Simulation summary

We ran DFT (PBEsol) on the band of the torsion of CH3 bonded to N (mixed with the skeletal bend at Si bonded to three C and N; one mode per cell) at the reacting site after the step SiMe3(NMe2) → SiMe3* + NMe2* on clean β-Si3N4(0001) slab (supercell cross-section 1.5 nm²) (remark: not checked against measurements; the product may have lower forms; less sure, as it couples to atoms that were held; rough, from few k-points) and found that its absolute IR intensity A per cell (E ∥ surface, both directions summed) is 12 km/mol.
We ran DFT (PBEsol) on the band of the antisymmetric Mo-Cl stretch of Cl bonded to Mo and W (one mode per cell) at the reacting site before the step MoCl4* → MoCl3* + Cl* (earlier: MoCl5 dissociates at its bond to Cl) on clean (110) surface of tungsten (supercell cross-section 1.1 nm²) (remark: such values missed their lab check in r2SCAN+rVV10) and found that its wave number (harmonic) is 312 cm⁻¹.
We ran DD-RSH-CAM on Sr_B in BN (boron nitride) (space group F-43m, no. 216) (remark: this charge state isn't settled) and found that its d_min(Sr–N), q = 0 is 1.96 Å, its Sr off-site displacement, q = 0 is 0.26 Å, its d_min(Sr–N), q = -1 is 2.01 Å and its Sr off-site displacement, q = -1 is 0.03 Å.
We ran LAK on r2SCAN geometries on an In atom (bonded to 6 O at 2.09 to 2.40 Å) in amorphous In-Ga oxide (In:Ga = 2:1) (defect-free, quenched sample 3) (remark: such values missed their lab check, which had only other elements; a learned potential made the glass) and found that its nuclear quadrupole interaction constant C_Q(¹¹⁵In) is -178 MHz.
When decomposition of Zn(Me-amd)(C2H5)* to Zn(C2H5)* + Me-amd* on the (111) face of Ni (Me-amd: N,N'-dimethylacetamidinate) is calculated with harmonic transition-state theory on RPBE//rev-vdW-DF2 (remark: no saddle was found on the path), the log10 of the backward rate constant in site⁻¹ s⁻¹ at 300 °C and unit coverages is 4.2 and the base-10 logarithm of the reactive sticking coefficient at 300 °C is -7.0.
When a bilayer of GaSe-type Ga2SSe (S-Ga-Ga-Se from the bottom) in AbbA BaaB stacking (site letters run upward through the stack, cations lowercase and anions uppercase) is calculated with r2SCAN+rVV10 (remark: not checked against measurements), the dipole potential step (upper vacuum relative to lower vacuum) is 421.6 mV and the net electron gain of the top layer from the bottom layer is 0.29 ×10¹² cm⁻².
We ran rev-vdW-DF2 on r2SCAN+rVV10 geometries on the reaction Si-O + HCl → Si-Cl + H-O of one molecule with one Si-O bond in amorphous SiOₓ with x = 1.5 (modelled as Si44O66) (mean over 2 typical bonds) (remark: the same calculation in r2SCAN+rVV10 missed its lab check on reaction energies; the glass is a bond-switching model; at some sites the attacked bond doesn't fully break) and found that its product-state energy with the free molecule plus empty glass as the zero of energy (negative = more stable) is 0.94 eV.
We ran binary-encounter-Bethe (BEB) theory on G0W0 levels//ωB97X-D3(BJ) on gaseous Ru(CO)4(NCMe) (name: (acetonitrile)tetracarbonylruthenium) (remark: not checked against measurements) and found that its total electron ionization cross section at 8 eV is 0.179 Å², its total electron ionization cross section at 10 eV is 1.08 Å², its total electron ionization cross section at 12 eV is 2.18 Å², its total electron ionization cross section at 15 eV is 3.75 Å², its total electron ionization cross section at 20 eV is 8.56 Å² and its total electron ionization cross section at 30 eV is 16.2 Å².
We ran optB88-vdW//rev-vdW-DF2 on the reaction Co(iPr-amd)2* → Co(CH3CH(CH3)NC(CH2)NCH(CH3)CH3)(iPr-amd)* + H* on Si-terminated CoSi2(111) precovered with 0.7 iPr-amd per nm² (1.49 nm² cell, iPr-amd: N,N'-diisopropylacetamidinate) (remark: the same calculation in rev-vdW-DF2 missed its lab check on clean surfaces' barriers; the barrier may be far too high, as the path may not begin at the reactant's lowest pose; the clean surface was searched harder than the layer; it binds differently on the clean surface) and found that its transition-state destabilization relative to the clean surface, both energies referenced to the gas (positive = less stable) is 1.62 eV.
We ran CCSD(T)//ωB97X-D3(BJ) on the gas-phase protolysis InF3 + CH3CH(CH3)OH → In(CH3CH(CH3)O)F2 + HF and found that its heat of reaction ΔH at 298 K is 1.7 kJ mol⁻¹.
When the band of the symmetric C-H stretch of CH3 bonded to C (the lower in wavenumber of 2 such; one mode per cell) at the reacting site after the step ZnEt2 → ZnEt* + Et* on clean (111) surface of rhodium (supercell cross-section 1.0 nm²) is calculated with DFT (PBEsol) (remark: such values missed their lab check in r2SCAN+rVV10; the product may have lower forms), the wave number (harmonic) is 2404 cm⁻¹.
We ran HISS on interstitial O near the interface of amorphous Al2O3 on amorphous InGa3Zn2O8 (5.8 Å into the amorphous InGa3Zn2O8 from interface 1, bonded to 1 O at charge +2, bonded to 1 Ga + 2 In + 1 Zn at charge -2) (remark: one site in one model; the defect moves or rebonds away from this site; its depth differs with its charge; the same calculation in HSE06 missed its lab check) and found that its effective correlation energy U_eff at charge state 0 is 1.31 eV and its effective correlation energy U_eff at charge state -1 is -1.28 eV.
When gaseous Ti(C15H39N4Si3)(NHtBu) (C15H39N4Si3 has SMILES C[Si](C)(C)[N-]CCN(CC[N-][Si](C)(C)C)CC[N-][Si](C)(C)C) (from the crystal with space group Cc, 2 formula units per primitive cell, hypothetical packing copied from the Zr analogue, an ordered model of a disordered crystal) is calculated with rev-vdW-DF2, the dipole moment μ is 1.77 D, the lowest harmonic vibrational frequency is 27 cm⁻¹ and the mean bond length ⟨d(Ti–N)⟩ is 2.075 Å.
We ran r2SCAN meta-GGA on an O atom (bonded to 1 In, 1 Ga and 1 Zn; 2.60 Å from the defect) at an O vacancy holding two H (charge 0; as two H on metals; the missing O was bonded to 2 In and 2 Zn; nearest metals In at 2.0 Å, Zn at 2.0 Å, Zn at 2.2 Å, In at 2.7 Å and Ga at 3.3 Å) in non-crystalline InGaZnO4 formed by cooling at 3 kelvin per picosecond (remark: such values missed their lab check; a learned potential made the glass) and found that its C_Q(¹⁷O) is 4.64 MHz and its quadrupolar asymmetry parameter ηQ is 0.80.
When the third transition state in the aqueous cleavage of the Si-Si bond of SiF3-Si(GeH3)3 (a cluster model of SiGe) by water (3 further explicit waters, in pure water, associative path; at this point: 2 H transfers) is calculated with B3LYP-D4/C-PCM, the r(Si–Si_leaving) is 4.056 Å and the magnitude of the imaginary vibrational frequency is 67 cm⁻¹.
We ran DD-r2SCAN on Ag_Zr in monoclinic zirconia (total magnetization (μB): 1 for q = +2, 0 for q = +1, metastable minimum for q = +1) (remark: the same atoms are lower as another defect; the host also self-traps holes; from an extrapolated curve; such barriers missed their lab check, and real ones can be far lower) and found that its ΔEb for hole capture, q = +1 (classical, from potential energy curves along the configuration coordinate) is 0.03 eV and its Marcus activation energy for hole capture by the defect in charge state +1 is 0.04 eV.